Computed values

DFT (r2SCAN) predicts that monoclinic disodium carbonate (+3% (001) biaxial strain) has an elastic strain energy of 7.576 meV atom⁻¹ and a half-trace of the in-plane stress tensor (compression negative) of 3.460 GPa. SCAN gives a sheet of BiNbSe4 a work function Φ of 5.63 eV. PBE+D3(BJ) predicts that AlAuOSe (Pmm2, no. 25) has a mean atomic volume of 17.2 Å^3/atom. DFT (LDA) predicts that Ge$_8$S$_2$Se$_5$Te (Pm, no. 6) ([100] axis strained uniaxially by +1%) has a m$_h$* (harmonic average over directions) of 0.421 mₑ. SevenNet-0 (machine-learned potential) gives HfSc$_2$BaO$_6$ (I$\bar{4}$2m, no. 121) a mean atomic volume of 13.1 Å^3/atom. HSEsol predicts that zirconium(IV) silicate (Cmmm, no. 65) (at the lattice parameters of GeSiO$_4$) has a calculated smallest direct gap of 3.021 eV. DFT-PBEsol predicts that an atomically thin sheet of cadmium dichloride has an enthalpy of formation of -1.12 eV per atom. DFT (r2SCAN) gives MoSiC$_2$ (P3m1, no. 156) an average Fermi velocity of 4.104 10⁵ m/s. DFT-PBEsol gives TiNb$_3$Ta$_2$C$_6$ (Pm, no. 6) ([010] axis strained uniaxially by -2.4%) a calculated band gap of 0.00 eV. DFT-PBEsol predicts that CdSrAsBr (Pmm2, no. 25) has a ρ of 4.949 g cm⁻³, an avg. NN distance r$_{NN}$ of 2.830 Å, a lattice constant a of 4.522 Å, a unit-cell parameter b of 6.046 Å, a c of 4.355 Å and a mean distance between the bromine site and the 4 closest atoms of 3.139 Å. DFT-PBEsol predicts that PbCuO2 (P4/mmm) has a ρ of 9.338 g cm⁻³, an avg. NN distance r$_{NN}$ of 2.125 Å, a lattice constant a of 3.913 Å, a c of 3.517 Å and a mean distance between the lead site and the 8 closest atoms of 2.630 Å. DFT-PBE predicts that HgBeS$_2$ (R3m, no. 160) has a bulk modulus B$_0$ of 63 GPa. MACE-MPA-0 (machine-learned potential) predicts that BaFe2HfO6 (R3) has a bulk modulus B$_0$ of 132 GPa. BLYP gives ordered Mg$_{0.25}$Zn$_{0.75}$O (Pmm2, no. 25) a mean atomic volume of 12.7 Å^3/atom. DFT (r2SCAN) predicts that Al$_3$In$_2$P$_2$As$_3$ (R3m, no. 160) (under 4 GPa) has a calculated band gap of 1.11 eV. PBE+U gives EuCuAlF6 (P-31c) a mean atomic volume of 14.6 Å^3/atom.